{"compound": "α-cristobalite SiO2(101) with 4.9 single silanols per nm²", "system": "band of the symmetric Si-C stretch of CH3 bonded to Si (one mode per cell) at the reacting site after the step O-H* + SiMe3(NEt2) → O-SiMe2(NEt2)* + CH4, 1.6 nm² cell", "method": "rev-vdW-DF2", "remark": "such values missed their lab check in r2SCAN+rVV10; the product may have lower forms; less sure, as it couples to atoms that were held", "harmonic wavenumber [cm-1]": 587}